crystal  symmetry  system  theory  remark  surface energy [J/m²]
HfZrSe4  R-3m  (11-20) surface, 7.4 Å film  PBE  doubtful: it includes the strain energy of another functional's geometry  0.24
TiVO4(010) surface  Cmmm, orthorhombic  13.2 Å slab  SevenNet-0 (machine-learned potential)  -  0.36
cubic sodium sulphide(111) surface  -  3.8 Å slab  PBE+D3  doubtful: it includes the strain energy of another functional's geometry  0.44
orthorhombic tungsten phosphide(100) surface  -  8.5 Å slab  vdW-DF-C09  doubtful: it includes the strain energy of another functional's geometry  2.78
GeSiO4(001) surface  P21/c, monoclinic  9.4 Å slab  rigid-ion Morse (force field)  -  2.05
HfVNiSi2(100) surface  I-4m2, tetragonal  3.7 Å slab  PBEsol  -  2.06
L12 AgPt3(111) surface  -  4.5 Å slab  PET-MAD-S 1.6 (machine-learned potential)  -  1.47
TaNbCN  R3m  (11-20) surface, 9.5 Å film  PBE  -  2.63
Ga3PAsSb(010) surface  Cm, monoclinic  8.2 Å slab  PBE+D3(BJ)  doubtful: it includes the strain energy of another functional's geometry  0.76
InGaAl2N4  I-4  (100) surface, 6.8 Å film  PBEsol  -  2.65
PdNiGe(100) surface  P4/nmm, tetragonal  3.6 Å slab  MACE-MPA-0 (machine-learned potential)  -  1.37
Hf2PtCu  P4/mmm  (110) surface, 9.4 Å film  PBE  -  1.61
YPtSb  F-43m  (110) surface, 4.6 Å film  r²SCAN+rVV10  -  1.37
Fe3Co2  Fmmm  (010) surface, 3.9 Å film  r²SCAN  doubtful: it includes the strain energy of another functional's geometry  2.46
InAlN2  R-3m  (11-20) surface, 9.2 Å film  r²SCAN+D4  -  2.25
InSe (indium monoselenide)  Pnnm, orthorhombic  (001) surface, 6.2 Å slab  PBEsol  -  0.55